First-principles data

According to LAK with a full core hole on r2SCAN geometries, an O atom (neighbours Ga at 1.88 Å (which has 5 O), Ga at 2.02 Å (6 O), In at 2.17 Å (6 O), In at 2.33 Å (6 O); 2.68 Å from the defect) at an O vacancy (charge +2; the missing O was bonded to 1 In and 2 Ga; nearest metals Ga at 2.1 Å, In at 2.1 Å, Ga at 2.2 Å, Ga at 2.6 Å and Ga at 3.4 Å) in amorphous indium-gallium oxide (1:2 In:Ga) (remark: such values missed their lab check; a learned potential made the glass; includes a lasting rearrangement of the glass) has an oxygen K-edge absorption threshold shift ΔE relative to the same atom in the absence of the defect of -0.01 eV and a change in oxygen K-edge X-ray absorption centroid energy from that of the same atom without the defect of -0.34 eV.
At the r2SCAN with a full core hole level, an O atom (neighbours Zn at 1.99 Å (which has 4 O), Zn at 2.00 Å (4 O), Zn at 2.06 Å (4 O), In at 2.20 Å (4 O); 2.74 Å from the defect) at an O vacancy (charge +2; the missing O was bonded to 1 In and 3 Zn; nearest metals Zn at 2.3 Å, Zn at 2.3 Å, Zn at 2.5 Å, In at 2.5 Å and Zn at 3.1 Å) in amorphous indium-zinc oxide (1:3 In:Zn) (remark: such values missed their lab check; a learned potential made the glass; includes a lasting rearrangement of the glass) shows an oxygen K-edge absorption threshold shift ΔE relative to the same atom in the absence of the defect of -0.30 eV and a change in oxygen K-edge X-ray absorption centroid energy from that of the same atom without the defect of 0.08 eV.
At the r2SCAN with a full core hole level, an O atom (neighbours Ga at 1.79 Å (which has 4 O), In at 2.13 Å (5 O), In at 2.17 Å (4 O); 2.68 Å from the defect) at an O vacancy (charge 0; the missing O was bonded to 1 In, 2 Ga and 1 Zn; nearest metals Ga at 1.5 Å, In at 1.9 Å, Zn at 2.0 Å, Ga at 2.4 Å and In at 3.2 Å) in amorphous In-Ga-Zn-O (In:Ga:Zn = 2:1:3) (remark: such values missed their lab check; a learned potential made the glass) shows an oxygen K-edge absorption threshold shift ΔE relative to the same atom in the absence of the defect of -0.09 eV and a change in oxygen K-edge X-ray absorption centroid energy from that of the same atom without the defect of -0.36 eV.